Simulation summary

| Crystal | Symmetry | System | Method | Remark | Result |
|---|---|---|---|---|---|
| scandium gallium nitride (Sc2GaN3) | P-3m1, #164 | (10-10) facet, film thickness 5.5 Å | PBE | - | average nearest-neighbor distance ⟨dNN⟩ 1.970 angstrom; vertical distance between the film's topmost and bottommost nuclei 5.108 angstrom; separation of the closest pair of atoms 1.861 angstrom |
| lithium iron phosphide (LiFeP) | P4/nmm, #129 | (100) facet, film thickness 9.1 Å | PBEsol | doubtful | average nearest-neighbor distance ⟨dNN⟩ 2.314 angstrom; vertical distance between the film's topmost and bottommost nuclei 7.343 angstrom; separation of the closest pair of atoms 2.130 angstrom |
| rock-salt LiCl | Fm-3m | (001) surface, 12.8 Å film | PBEsol | - | average nearest-neighbor distance ⟨dNN⟩ 2.498 angstrom; vertical distance between the film's topmost and bottommost nuclei 10.29 angstrom |
| sodium silver chloride (Na3Ag2Cl5) | C2/m, #12 | (100) facet, film thickness 11.5 Å | PBE | - | average nearest-neighbor distance ⟨dNN⟩ 2.635 angstrom; vertical distance between the film's topmost and bottommost nuclei 10.46 angstrom; separation of the closest pair of atoms 2.495 angstrom |
| SnCd2Se2Te | P-3m1 | (11-20) surface, 6.3 Å film | PBEsol | - | average nearest-neighbor distance ⟨dNN⟩ 2.822 angstrom; vertical distance between the film's topmost and bottommost nuclei 4.300 angstrom; separation of the closest pair of atoms 2.743 angstrom |
| ordered In0.2Ga0.8P | R3m, #160 | (11-20) facet, film thickness 7.8 Å | PBEsol | - | average nearest-neighbor distance ⟨dNN⟩ 2.351 angstrom; vertical distance between the film's topmost and bottommost nuclei 6.841 angstrom; separation of the closest pair of atoms 2.319 angstrom |
| zincblende BiIn | - | (110) facet, film thickness 9.7 Å | PBE | - | average nearest-neighbor distance ⟨dNN⟩ 2.949 angstrom; vertical distance between the film's topmost and bottommost nuclei 7.936 angstrom; separation of the closest pair of atoms 2.940 angstrom |
| yttrium silver selenide (YAgSe2) | P3m1, #156 | (11-20) facet, film thickness 8.3 Å | LDA | - | average nearest-neighbor distance ⟨dNN⟩ 2.591 angstrom; vertical distance between the film's topmost and bottommost nuclei 6.650 angstrom; separation of the closest pair of atoms 2.508 angstrom |
| niobium vanadium carbide (Nb4V2C3) | C2/m, #12 | (110) facet, film thickness 6.0 Å | PBE | - | average nearest-neighbor distance ⟨dNN⟩ 2.061 angstrom; vertical distance between the film's topmost and bottommost nuclei 5.248 angstrom; separation of the closest pair of atoms 1.985 angstrom |
| CaF2-type CoSi2 | - | (111) facet, film thickness 9.2 Å | PBEsol | - | average nearest-neighbor distance ⟨dNN⟩ 2.287 angstrom; vertical distance between the film's topmost and bottommost nuclei 7.515 angstrom; separation of the closest pair of atoms 2.267 angstrom |
| ordered HfSnSe1.5S2.5 | Cm, #8 | isolated sheet, 1 monolayer | PBE+D3(BJ) | - | average nearest-neighbor distance ⟨dNN⟩ 2.583 angstrom; thickness excluding van der Waals radii 3.264 angstrom; lattice constant a 7.360 angstrom; unit-cell edge length b 12.99 angstrom |
| rammelsbergite (NiAs2) | - | (100) facet, film thickness 9.5 Å | PBEsol | - | average nearest-neighbor distance ⟨dNN⟩ 2.280 angstrom; vertical distance between the film's topmost and bottommost nuclei 8.857 angstrom; separation of the closest pair of atoms 2.239 angstrom |
| Hf2NbN3 | Immm | (001) surface, 14.2 Å film | PBEsol | - | average nearest-neighbor distance ⟨dNN⟩ 2.185 angstrom; vertical distance between the film's topmost and bottommost nuclei 12.57 angstrom; separation of the closest pair of atoms 2.129 angstrom |
| CrFe2 | - | (10-10) film, about 10 Å thick ({211} on the underlying cubic axes), with Ru for the outermost Fe | PBEsol | doubtful | average nearest-neighbor distance ⟨dNN⟩ 2.387 angstrom; thickness excluding van der Waals radii 9.338 angstrom; nearest-neighbor distance between a substituted site and the rest of the film 2.395 angstrom |
| intermetallic Li2AuGa | F-43m, #216 | (110) facet, film thickness 8.7 Å | PBEsol | - | average nearest-neighbor distance ⟨dNN⟩ 2.608 angstrom; vertical distance between the film's topmost and bottommost nuclei 6.881 angstrom; separation of the closest pair of atoms 2.556 angstrom |
| niobium carbide (NbC) | F-43m, #216 | (110) facet, film thickness 8.5 Å | PBEsol | - | average nearest-neighbor distance ⟨dNN⟩ 2.031 angstrom; vertical distance between the film's topmost and bottommost nuclei 6.833 angstrom; separation of the closest pair of atoms 2.007 angstrom |
| palladium platinum fluoride (PdPtF6) | R-3, #148 | (11-20) facet, film thickness 13.2 Å | PBE | - | average nearest-neighbor distance ⟨dNN⟩ 1.962 angstrom; vertical distance between the film's topmost and bottommost nuclei 13.00 angstrom; separation of the closest pair of atoms 1.868 angstrom |
| titanium niobium oxide (TiNbO4) | I-4m2, #119 | (100) facet, film thickness 7.9 Å | PBE | - | average nearest-neighbor distance ⟨dNN⟩ 1.889 angstrom; vertical distance between the film's topmost and bottommost nuclei 6.233 angstrom; separation of the closest pair of atoms 1.800 angstrom |
| Bi3SbS3Te3 | Pm, #6 | isolated sheet, 2 monolayers | PBE+D3(BJ) | - | average nearest-neighbor distance ⟨dNN⟩ 2.893 angstrom; thickness excluding van der Waals radii 16.93 angstrom; mean interlayer d-spacing 9.757 angstrom |
| zinc selenide (ZnSe) | - | (10-10) thin film, ≈10 Å thick, Se → O substitution at the outermost Se sites | PBE | - | average nearest-neighbor distance ⟨dNN⟩ 2.221 angstrom; thickness excluding van der Waals radii 6.677 angstrom; nearest-neighbor distance between a substituted site and the rest of the film 1.883 angstrom |
| tantalum iridium silicide (TaIrSi2) | Pmn2_1, #31 | (100) facet, film thickness 8.3 Å | PBE | - | average nearest-neighbor distance ⟨dNN⟩ 2.460 angstrom; vertical distance between the film's topmost and bottommost nuclei 6.570 angstrom; separation of the closest pair of atoms 2.321 angstrom |
| ordered Si0.5Ge0.5O2 | P2_1, #4 | (100) facet, film thickness 13.2 Å | PBE | - | average nearest-neighbor distance ⟨dNN⟩ 1.643 angstrom; vertical distance between the film's topmost and bottommost nuclei 12.44 angstrom; separation of the closest pair of atoms 1.559 angstrom |
| ordered Mg0.4Cd0.2Hg0.4S | I-4m2, #119 | (100) facet, film thickness 4.1 Å | LDA | - | average nearest-neighbor distance ⟨dNN⟩ 2.394 angstrom; separation of the closest pair of atoms 2.340 angstrom |
| LiSi2N3 | Cmc2_1, #36 | (110) facet, film thickness 9.1 Å | LDA | - | average nearest-neighbor distance ⟨dNN⟩ 1.731 angstrom; vertical distance between the film's topmost and bottommost nuclei 7.741 angstrom; separation of the closest pair of atoms 1.635 angstrom |